Simulation summary

formula	space group	case	functional	remark	result
HfGeS	P4/nmm	(100) slab, d_slab = 7.2 Å	PET-OMAD-S (machine-learned potential)	-	surface energy γ 1.28 J/m2
CaAg2C2O6	R-3	Pb substituting for Ag, 1 in 8	DFT (PBEsol)	doubtful	computed largest eigenvalue gap in the neighborhood of the Fermi level 0.999 eV
Mo3S2SeTe3	Cm	Fe on the Mo site (next to 1 S, 2 Se and 3 Te), sublattice concentration 1/15	r²SCAN+rVV10	-	total magnetic moment per cell 2 μ_B; maximum spin magnetic moment on a single atom 2.341 μ_B
KLi2Sb	-	film, in (010) orientation,, thickness t ≈ 14 Å (ordered-cell indices), Ag substitution at the outermost Li sites	HISS+SOC	-	computed smallest valence-to-conduction band gap at the same k-point 1.705 eV